First-principles data

[PBEsol ΔSCF on r2SCAN+rVV10 geometries] (0001)-oriented wurtzite-phase ZnO, surface-hydroxylated to 5.6 bridging OH groups/nm², surface Zn atom (bonded to 4 O; 1.2 Å below the adsorbate-free surface's top heavy atom; one of 4 alike) beside reacted Si2Cl6 (split into Cl5Si2 (on O) and Cl (on Zn)), surface coverage 0.92 nm⁻² (remark: its lab check passed, but had no case like this; the slab has an unscreened polarization field; the slab's own field lowers the top's lines by roughly 0.2 eV against the substrate's; its calibration, in a metal, may not carry over; other products may be lower): Zn 2p3/2 BE (vs. E_vac of the adsorbate-free surface, one-point calibration to experiment) = 1024.41 eV